{"compound": "thermal ALD of Mo on Mo(321) from Mo(CH2CHCH2)Cp(CO)2, then H2O", "system": "doses: 10 Pa for 2 s then 100 Pa for 10 s, with 5 s purges", "method": "a mean-field microkinetic model on optB88-vdW//rev-vdW-DF2 (worse than guessing on published processes)", "remark": "this model missed its lab check; every site acts as a step edge in the model; the precursor already loosens a ligand as it lands; the model has no sink for the precursor's carbon, so any that stays limits growth; no sign that the precursor is stable; saturation is unsure, as dense layers rebuild the surface", "ALD window upper limit (scan range 50–400 °C) [°C]": 400}
{"compound": "thermal ALD of Rh on Rh(111) from RhCp(CO)2, then CH3CH2I, then H2", "system": "doses: 10 Pa for 2 s then 100 Pa for 10 s then 100 Pa for 10 s, with 5 s purges", "method": "a mean-field microkinetic model on rev-vdW-DF2 (worse than guessing on published processes)", "remark": "this model missed its lab check; the model has no sink for the precursor's carbon, so any that stays limits growth; no sign that the precursor is stable; the precursor may go on decomposing, so the real window may end far lower; the film may be impure; the window has gaps", "ALD window upper limit (scan range 50–400 °C) [°C]": 400}
{"compound": "thermal ALD of ruthenium on Ru(0001) with ruthenocene as the precursor and HCOOH as the co-reactant", "system": "doses: 10 Pa for 2 s then 100 Pa for 10 s, with 5 s purges", "method": "a mean-field microkinetic model on optB88-vdW//rev-vdW-DF2 (worse than guessing on published processes)", "remark": "this model missed its lab check; the model has no sink for the precursor's carbon, so any that stays limits growth; no sign that the precursor is stable; near this end, the cycles swing, perhaps falsely, and their mean is taken", "ALD window upper limit (scan range 50–400 °C) [°C]": 400}
{"compound": "thermal ALD of RhSi on silicon-terminated RhSi(011) (MnP structure type, b < a < c) with Rh(CH₂CHCH₂)₃ as the precursor followed by SiH₃Cl as the co-reactant", "system": "doses: 10 Pa for 2 s then 100 Pa for 10 s, with 5 s purges", "method": "a mean-field microkinetic model on RPBE//rev-vdW-DF2 (worse than guessing on published processes)", "remark": "this model missed its lab check; growth from the precursor alone may be false; the precursor already loosens a ligand as it lands; the model has no sink for the precursor's carbon, so any that stays limits growth; no sign that the precursor is stable; some by-products' volatility is assumed", "ALD window upper limit (scan range 50–400 °C) [°C]": 300}
{"compound": "thermal ALD of Ir on Ir(211) from Ir(acac)(CO)2, then O3", "system": "doses: 10 Pa for 2 s then 100 Pa for 10 s, with 5 s purges, acac: acetylacetonate", "method": "a mean-field microkinetic model on r2SCAN+rVV10//rev-vdW-DF2 (worse than guessing on published processes)", "remark": "this model missed its lab check; every site acts as a step edge in the model; the precursor already loosens a ligand as it lands; the model has no sink for the precursor's carbon, so any that stays limits growth; no sign that the precursor is stable", "ALD window upper limit (scan range 50–400 °C) [°C]": 400}